| Formula | Space group | System | Functional | Remark | Result |
|---|---|---|---|---|---|
| TiSi (titanium monosilicide) | Pnma, #62 | F at an interstitial site (F_i) | r²SCAN | not checked against measurements | formation energy above that of the most favorable F site, at the Ti-rich extreme where the formation energy of a native defect falls to zero 2.89 eV; formation energy above that of the most favorable F site, at the Si-rich extreme where the formation energy of a native defect falls to zero 0.90 eV; E_f − E_f,min for F sites at mid-range chemical potentials 1.14 eV |
| CoSi2 (cobalt disilicide) | Fm-3m, #225 | F at an interstitial site (F_i) | RPBE | not checked against measurements | formation energy above that of the most favorable F site, at the Co-rich extreme where the formation energy of a native defect falls to zero 0.82 eV; formation energy above that of the most favorable F site, at the Si-rich extreme where the formation energy of a native defect falls to zero 1.73 eV; E_f − E_f,min for F sites at mid-range chemical potentials 1.27 eV |